Computed values

Compound; Space group; System; Method; Remark; Result
isolated neutral Al–Os atom pair; -; lowest-lying state found, classical elastic scattering, repulsive part of the interaction, Al initially at rest, vs. Os lab kinetic energy; scalar-relativistic r2SCAN; not checked against measurements; "nuclear stopping cross section per target atom at a projectile energy of 805 eV 671 eV Å²; nuclear stopping cross section per target atom at a projectile energy of 2415 eV 1240 eV Å²; nuclear stopping cross section per target atom at a projectile energy of 8050 eV 2150 eV Å²; nuclear stopping cross section per target atom at a projectile energy of 24151 eV 3270 eV Å²"
monoclinic (P21/c) Hf0.5Zr0.5O2 with Sc on 6.25% of the cation sites, compensating vacancies on 1.56% of the O sites and uncompensated vacancies on 3.12% of the O sites; -; stress-free, one quasi-random Hf15Zr15Sc2O61 cell; r2SCAN+rVV10; not checked against measurements; energy relative to the polar orthorhombic Pca2_1 phase -25.3 meV per formula unit
Si–H hydrolysis step for Si(SiH3)3-H in water, facilitated by HF (silicon cluster model); -; 3 added explicit waters, c(etchant) = 1 mol/L, along the associative path; ωB97M-V/C-PCM//B3LYP-D4; "this method missed its lab check; the change with temperature is unreliable"; log10 of the pseudo-first-order Eyring rate constant per bond in s⁻¹ at 80 °C and 1 mol/L etchant -11.3
bare (110) face of RuAl; -; Ti atom (bonded to 4 N, and to Al of the surface) of intact adsorbed Ti(NMe2)4, adsorption density 1.00 nm⁻²; PBEsol ΔSCF on r2SCAN+rVV10 geometries; "its lab check passed, but had no case like this; its calibration, in a metal, may not carry over; less sure for a transition metal in a compound"; BE(Ti 2p3/2) relative to the Fermi edge with single-line experimental calibration 454.98 eV
anatase TiO2 supercell of 12 formula units with 2 Ti replaced by Al and 1 O vacancy; -; single stress-free SQS cell, P1, axes as in undistorted anatase, a ≤ b; r2SCAN+rVV10; "not checked against measurements; an anion lies between two sites, so this means little; includes local shifts around the defects"; "mean Ti polar displacement ⟨u_a⟩ 0.000 Å; average polar shift of Ti in the b direction 0.006 Å; mean polar displacement Δ_Ti along c 0.031 Å; polarization P from ionic displacements and formal charges 8.8 μC cm⁻²"
an isolated pair of neutral Rb and Sr atoms; -; lowest electronic state found; scalar-relativistic r2SCAN; -; "HOMO energy at 2.2 Å -1.76 eV; HOMO energy at 2.4 Å -2.04 eV; HOMO energy at 2.6 Å -2.16 eV; HOMO energy at 2.8 Å -2.16 eV; HOMO energy at 3 Å -2.10 eV; HOMO energy at 3.25 Å -1.99 eV"
the gas-phase dissociative ionization e⁻ + SnH2Ph → SnH2 + Ph⁺ + 2 e⁻; -; -; ωB97M-V//ωB97X-D3(BJ); not checked against measurements; thermodynamic threshold energy at 0 K 10.24 eV
low-density a-InGaZnO4 model with ρ = 5.53 g·cm⁻³; -; In atom (bonded to 6 O at 2.08 to 2.49 Å), defect-free quenched configuration #1; LAK on r2SCAN geometries; "such values missed their lab check, which had only other elements; a learned potential made the glass; the sign means little, as η is near 1"; C_Q (e²qQ/h) of ¹¹⁵In -139 MHz
Ge (Fd-3m) doped with 0.463 at.% substitutional Sn (2.0×10²⁰ cm⁻³); -; neutral dopants in a periodic supercell, undoped r2SCAN lattice parameters, without SOC, CBM taken at L; TASK on r2SCAN geometries; not checked against measurements; "ratio of doped to pristine conduction band velocity where E_F would lie with one electron per dopant, corrected for the array's zone folding 1; fraction of spectral weight remaining in the unfolded conduction band at the one-electron-per-dopant filling level 99 %; tin admixture in the conduction band at the level reached if each dopant gave one electron 0.3 %; percentage contribution of the replaced atom to the undoped conduction band, at the level it would fill to if each dopant gave one electron 0.5 %"
Mg-Ti co-doped wurtzite GaN with 8.33% Mg and 8.33% Ti on the cation sites; -; single-domain, fully relaxed Ga40Mg4Ti4N48 supercell, one special quasi-random structure; DFT-PBEsol; the same calculation in r2SCAN+rVV10 missed its lab check; "33 component of the piezoelectric strain tensor d 4.2 pm/V; 31 component of the piezoelectric strain tensor d -1.9 pm/V; 15 component of the piezoelectric strain tensor d -3.1 pm/V; effective d33,f of a film clamped by its substrate, along c 3.02 pm/V"
Al; Fm-3m; free-standing 0.76 nm diameter [110] nanowire, 8 atoms per repeat; PBEsol on rescaled r2SCAN geometries; this method missed its lab check on elements' work functions; Φ 4.26 eV
the gas-phase dissociation MoOBr4 → MoBr4 + O; -; -; CCSD(T)//ωB97X-D3(BJ); "not checked against measurements; some of this molecule's thresholds have a large triples correction"; D_0 4.72 eV